DFT results

1. Na3LiP2O7 (C222_1): DFT-r2SCAN 1D u_rms(Na) at 0 K 0.071 Å, 1D u_rms(Li) at 0 K 0.081 Å, 1D u_rms(P) at 0 K 0.044 Å, 1D u_rms(O) at 0 K 0.064 Å
2. Mo5B3 (I4/mcm): DFT-r2SCAN 1D u_rms(Mo) at 0 K 0.031 Å, 1D u_rms(B) at 0 K 0.057 Å
3. Bi2MgTe4 (R-3m): r²SCAN+rVV10 1D u_rms(Bi) at 0 K 0.038 Å, 1D u_rms(Mg) at 0 K 0.067 Å, 1D u_rms(Te) at 0 K 0.041 Å
4. MgTi2O5 (Cmc2_1): DFT-r2SCAN 1D u_rms(Mg) at 0 K 0.050 Å, 1D u_rms(Ti) at 0 K 0.039 Å, 1D u_rms(O) at 0 K 0.056 Å
5. B-type Gd2Si2O7: DFT-r2SCAN 1D u_rms(Gd) at 0 K 0.032 Å, 1D u_rms(Si) at 0 K 0.040 Å, 1D u_rms(O) at 0 K 0.057 Å
6. La2AlVO6 (P2_1/c): r²SCAN+U 1D u_rms(La) at 0 K 0.033 Å, 1D u_rms(Al) at 0 K 0.042 Å, 1D u_rms(V) at 0 K 0.035 Å, 1D u_rms(O) at 0 K 0.057 Å
7. Sr6YMn(BO3)6 (P-1): r²SCAN+U 1D u_rms(Sr) at 0 K 0.041 Å, 1D u_rms(Y) at 0 K 0.037 Å, 1D u_rms(Mn) at 0 K 0.038 Å, 1D u_rms(B) at 0 K 0.053 Å, 1D u_rms(O) at 0 K 0.060 Å
8. Pu(BH4)2 (R-3m): DFT-r2SCAN 1D u_rms(Pu) at 0 K 0.036 Å, 1D u_rms(B) at 0 K 0.072 Å, 1D u_rms(H) at 0 K 0.147 Å
9. CuMg30AlO32 (P4/mmm): DFT-r2SCAN 1D u_rms(Cu) at 0 K 0.050 Å, 1D u_rms(Mg) at 0 K 0.047 Å, 1D u_rms(Al) at 0 K 0.044 Å, 1D u_rms(O) at 0 K 0.051 Å
10. ScZr6N8 (Fm-3m): DFT-r2SCAN 1D u_rms(Sc) at 0 K 0.036 Å, 1D u_rms(Zr) at 0 K 0.033 Å, 1D u_rms(N) at 0 K 0.051 Å
11. Na3RhCl6 (P-31c): DFT-r2SCAN 1D u_rms(Na) at 0 K 0.075 Å, 1D u_rms(Rh) at 0 K 0.041 Å, 1D u_rms(Cl) at 0 K 0.063 Å
12. Ca6N2Se3 (R-3c): DFT-r2SCAN 1D u_rms(Ca) at 0 K 0.052 Å, 1D u_rms(N) at 0 K 0.059 Å, 1D u_rms(Se) at 0 K 0.044 Å
13. Ca6Sn2NF (Fm-3m): DFT-r2SCAN 1D u_rms(Ca) at 0 K 0.054 Å, 1D u_rms(Sn) at 0 K 0.040 Å, 1D u_rms(N) at 0 K 0.057 Å, 1D u_rms(F) at 0 K 0.068 Å
14. In2S (P31m): r²SCAN+rVV10 1D u_rms(In) at 0 K 0.051 Å, 1D u_rms(S) at 0 K 0.063 Å
15. PbZr3O4F6 (Fm-3m): DFT-r2SCAN 1D u_rms(Pb) at 0 K 0.037 Å, 1D u_rms(Zr) at 0 K 0.031 Å, 1D u_rms(O) at 0 K 0.052 Å, 1D u_rms(F) at 0 K 0.060 Å
16. AlVW2O8 (P2/c): r²SCAN+U 1D u_rms(Al) at 0 K 0.043 Å, 1D u_rms(V) at 0 K 0.036 Å, 1D u_rms(W) at 0 K 0.026 Å, 1D u_rms(O) at 0 K 0.051 Å